First-principles data

Compound & Space group & System & Functional & Result \\
\hline
MnCoNi2 & Pmmm & -4.5% uniaxial strain along [001], other dimensions held & CHGNet 0.3.0 (machine-learned potential) & energy difference ΔE with respect to the unstrained lattice 21.23 meV atom⁻¹; σ (uniaxial, tension positive) -15.34 GPa \\
ScAlN2 & P4/mmm & -1.6% biaxial strain in the (110) plane & MACE-MPA-0 (machine-learned potential) & energy difference ΔE with respect to the unstrained lattice 7.178 meV atom⁻¹; mean in-plane normal stress in the tension-positive convention -7.281 GPa \\
In₂SeS & - & two-dimensional crystal, in-plane εxx = εyy = +2.4% & GGA-PBEsol & energy difference ΔE with respect to the unstrained lattice 8.400 meV atom⁻¹; avg. in-plane σ2D (tension > 0) 1.634 N/m \\
SnSeS & - & two-dimensional crystal, in-plane εxx = εyy = +1.5% & RPBE & energy difference ΔE with respect to the unstrained lattice 4.136 meV atom⁻¹; avg. in-plane σ2D (tension > 0) 1.051 N/m \\
AgY2Ge2 & P4/mbm & +2% biaxial strain in the (100) plane & GGA-PBEsol & energy difference ΔE with respect to the unstrained lattice 7.664 meV atom⁻¹; mean in-plane normal stress in the tension-positive convention 2.789 GPa \\
rock-salt GaN & Fm-3m & +1.6% uniaxial strain along [111], other dimensions held & DFT-LDA & energy difference ΔE with respect to the unstrained lattice 3.964 meV atom⁻¹; σ (uniaxial, tension positive) 8.618 GPa \\
Li2TaNbO6 & R3 & +0.8% uniaxial strain along [1-100] & PET-OMAD-S (machine-learned potential) & energy difference ΔE with respect to the unstrained lattice 0.351 meV atom⁻¹; σ (uniaxial, tension positive) 1.401 GPa \\
monoclinic CSi₉ & #8 & uniaxial strain ε = -1.2% along [001] & Tersoff (force field) & energy difference ΔE with respect to the unstrained lattice 1.578 meV atom⁻¹; σ (uniaxial, tension positive) -2.403 GPa \\
orthorhombic HfTa₂C₃ & #71 & +2.25% isotropic strain within the (001) plane & SevenNet-l3i5 (machine-learned potential) & energy difference ΔE with respect to the unstrained lattice 19.23 meV atom⁻¹; mean in-plane normal stress in the tension-positive convention 11.49 GPa \\
monoclinic YGaAlN₃ & #8 & shear strain of +4.5% between the [001] and [100] directions & GGA-PBEsol & energy difference ΔE with respect to the unstrained lattice 7.210 meV atom⁻¹; shear stress 4.030 GPa \\
SiGe3 & P3m1 & +1% biaxial strain in the (0001) plane & CHGNet 0.3.0 (machine-learned potential) & energy difference ΔE with respect to the unstrained lattice 0.750 meV atom⁻¹; mean in-plane normal stress in the tension-positive convention 0.497 GPa \\
Mg₂SnBr₆ & - & two-dimensional crystal, in-plane εxx = εyy = -1.6% & PET-OMat-S (machine-learned potential) & energy difference ΔE with respect to the unstrained lattice 2.640 meV atom⁻¹; avg. in-plane σ2D (tension > 0) -0.574 N/m \\
SC16 gallium arsenide & - & ε_biax = +3% in the (111) plane, all other strains zero & GFN1-xTB (tight binding) & energy difference ΔE with respect to the unstrained lattice 14.30 meV atom⁻¹; mean in-plane normal stress in the tension-positive convention 3.237 GPa \\
quartz (silica) & #152 & +2% isotropic strain within the (0001) plane & GGA-PBE & energy difference ΔE with respect to the unstrained lattice 2.020 meV atom⁻¹; mean in-plane normal stress in the tension-positive convention 1.523 GPa \\
tetragonal TiSi₂C₃ & #119 & +2% isotropic strain within the (001) plane & r2SCAN meta-GGA & energy difference ΔE with respect to the unstrained lattice 9.712 meV atom⁻¹; mean in-plane normal stress in the tension-positive convention 6.727 GPa \\
4H-SiC & P63mc & +0.75% biaxial strain in the (0001) plane & DFT-LDA & energy difference ΔE with respect to the unstrained lattice 2.132 meV atom⁻¹; mean in-plane normal stress in the tension-positive convention 4.472 GPa \\